Calculated properties

formula & symmetry & case & functional & d_Gd–O (3 nearest O) [Å] & Gd–O stretching force constant for the 3 nearest O neighbors [eV/Å²] & 4th shortest Gd–O interatomic distance [Å] & Gd–O stretching force constant for the 4th nearest O atom [eV/Å²] & 5th shortest Gd–O interatomic distance [Å] & Gd–O stretching force constant for the 5th nearest O atom [eV/Å²] \\
\hline
indium gallium zinc oxide & R3m & gadolinium substituting for gallium, ordered cell, neutral defect & r²SCAN & 2.15 & 10.9 & 2.21 & 6.7 & 2.23 & 6.4 \\